Compound & Symmetry & Case & Functional & Result \\
\hline
(0001) Na$_{2}$Th$_{8}$(CN$_{2}$)$_{5}$N$_{8}$ surface & R$\bar{3}$m & - & G0W0 from r2SCAN, with the vacuum from r2SCAN & electron affinity χ at the G_0W_0 level -0.41 eV; G0W0 ionization potential of the most stable surface 2.63 eV \\
La6Ac2O10NF & Pm & (102) surface & G0W0 from r2SCAN, with the vacuum from r2SCAN & electron affinity χ at the G_0W_0 level 0.37 eV; G0W0 ionization potential of the most stable surface 4.57 eV \\
KYTe2 & R-3m & (10-14) surface & band alignment in G0W0 (on r2SCAN's bands) & electron affinity χ at the G_0W_0 level 3.03 eV \\